{"compound": "non-crystalline SiO2 with 4.1 surface OH groups per square nanometer", "system": "reaction [C5H13O2Si]* + Ru(tmm)(CO)3 → [C5H13O2Si]Ru(tmm)(CO)2* + CO (Ru(tmm)(CO)3 = tricarbonyl(trimethylenemethane)ruthenium) at a full inhibitor layer of trimethoxy(propyl)silane (bound by Si(nPr)(OMe)3 + H* → SiC5H13O2* + CH4O; 2.8 per nm²), less one molecule per cell,, 1.45 nm² slab cell, gas phase at 10 Pa", "method": "transition-state theory on r2SCAN+rVV10", "remark": "not checked against measurements; an unconfirmed saddle; one patch of a glass that a learned potential made; the slab has a lower form; with estimated vibrations", "log10 of the pre-exponential factor for the reaction from the adsorbed state in s⁻¹ at 250 °C": 12.1, "decadic logarithm of the rate coefficient in s⁻¹ for reaction out of the adsorbed state at 250 °C": -8.0}
{"compound": "clean ruthenium (0001) surface", "system": "reaction Hf(MeCp)2Me(OMe) → Hf(MeCp)2(OMe)* + Me* (Hf(MeCp)2Me(OMe) = methoxo(methyl)bis(methylcyclopentadienyl)hafnium) at a full inhibitor layer of trimethoxy(propyl)silane (bound by Si(nPr)(OMe)3 → SiC6H15O3* + ½ H2; 1.9 per nm²), 1.57 nm² slab cell, gas phase at 10 Pa", "method": "transition-state theory on r2SCAN+rVV10", "remark": "not checked against measurements; an unconfirmed saddle; with estimated vibrations", "log10 of the pre-exponential factor for the reaction from the adsorbed state in s⁻¹ at 250 °C": 10.4, "decadic logarithm of the rate coefficient in s⁻¹ for reaction out of the adsorbed state at 250 °C": -10.2}
{"compound": "bare W(110)", "system": "reaction MoO2Cl2 → MoOCl2* + O* at a full inhibitor layer of acetic acid (bound by AcOH → C2H3O2* + ½ H2; 7.4 per nm²), 1.48 nm² cell, gas at 10 Pa", "method": "transition-state theory on r2SCAN+rVV10", "remark": "not checked against measurements; from a constrained structure, not a true saddle; the adsorbed precursor is ionized, so this holds only at about one per cell; the inhibitors move aside, over an unknown barrier; the top may be a constrained point on the way into the layer; with estimated vibrations", "log10 of the pre-exponential factor for the reaction from the adsorbed state in s⁻¹ at 400 °C": 12.0, "decadic logarithm of the rate coefficient in s⁻¹ for reaction out of the adsorbed state at 400 °C": -5.2}